Calculated properties

With DFT (PBE), we obtain for Nb8C4Te7 (P3m1, #156) a net magnetic moment of 0.00 μB/atom.